DFT results

amorphous SiO2 (densified), one Kr atom, in the ring of 9 Si and 9 O forming one cell's limiting constriction, whose centre lies 1.43 Å from the nearest atom of the undistorted network, shortest contact 2.59 Å for Kr···O; PBE0-D3(BJ) on r2SCAN+rVV10 geometries (remark: not checked against measurements; the glass is a bond-switching model); barrier to permeation (highest point of the easiest path through the glass, relative to the free gas) 3.94 eV; barrier to diffusion (highest point of the easiest path through the glass, relative to the lowest site) 3.34 eV